Simulation summary

Task: estimate the r²SCAN molecular dynamics result for the recoil ejection of Br from the surface of (110)-oriented aluminum with 1.1 × 10¹⁴ bromine atoms/cm² added to its bare surface (one trajectory with 3.392 eV imparted along the outward normal to the topmost atom, Br, held to the surface by 1 Br-Al bond, 0.90 nm² surface cell at 0 K).
Answer: polar emission angle of BrAl on clearing the surface 1 deg, lateral center-of-mass kinetic energy of BrAl upon detachment from the surface 0.00 eV, kinetic part of the BrAl rovibrational energy at escape 0.71 eV, slab kinetic energy as BrAl clears the surface 0.08 eV and maximum atomic displacement in the slab as the BrAl clears the surface 0.15 Å